Crystal	Symmetry	Case	Theory	Remark	Result
CoIr(001) slab	Pnma	10.3 Å thick layer	hybrid DFT (HSE06)	-	D(E) averaged from about 0.2 eV below to about 0.2 eV above E_F 0.310 states/eV per atom; near-E_F spin polarization -24.23 %; maximum site-projected spin moment 2.355 μB
Ta2Nb4CN5	C2/m	(100) surface, 11.3 Å film	hybrid DFT (HSE06)	-	D(E) averaged from about 0.2 eV below to about 0.2 eV above E_F 0.177 states/eV per atom
PtTi(110) slab	P4/mmm	17.7 Å thick layer	DFT (r2SCAN)	-	D(E) averaged from about 0.2 eV below to about 0.2 eV above E_F 1.132 states/eV per atom
MgTi2C	R3m	(11-20) surface, 6.1 Å film	DFT (LDA)	-	D(E) averaged from about 0.2 eV below to about 0.2 eV above E_F 0.875 states/eV per atom
Mo2VTiN4(11-20) slab	P3m1	4.2 Å thick layer	r2SCAN+SOC	-	D(E) averaged from about 0.2 eV below to about 0.2 eV above E_F 0.445 states/eV per atom
MoSi3C4	Cm	(010) surface, 4.6 Å film	MS-PBEl	-	D(E) averaged from about 0.2 eV below to about 0.2 eV above E_F 0.180 states/eV per atom
Au2Pt7	P-31m	-	DFT (r2SCAN)	-	D(E) averaged from about 0.2 eV below to about 0.2 eV above E_F 1.262 states/eV per atom
SnNi2Ce2	Immm	-	PBEsol+SOC	-	D(E) averaged from about 0.2 eV below to about 0.2 eV above E_F 2.295 states/eV per atom; maximum site-projected spin moment 0.241 μB; largest absolute orbital contribution to an atom's magnetic moment 0.162 μB
Pd2Au2Bi	-	(100) film, about 14 Å thick (on the ordered crystal's own axes), with Pt for the outermost Au	DFT (r2SCAN)	doubtful: the cells may differ in a second way, such as a distortion that only some of them made, so their differences needn't come from the stated change	D(E) averaged from about 0.2 eV below to about 0.2 eV above E_F 0.515 states/eV per atom
Zn2AuZr(110) slab	F-43m	4.5 Å thick layer	DFT-PBEsol	-	D(E) averaged from about 0.2 eV below to about 0.2 eV above E_F 0.698 states/eV per atom
WRaF6(11-20) slab	R-3m	3.8 Å thick layer	DFT (r2SCAN)	-	D(E) averaged from about 0.2 eV below to about 0.2 eV above E_F 1.606 states/eV per atom
Ta2NiS6	C2/m	nanosheet, 2-layer	rVV10	-	D(E) averaged from about 0.2 eV below to about 0.2 eV above E_F 0.166 states/eV per atom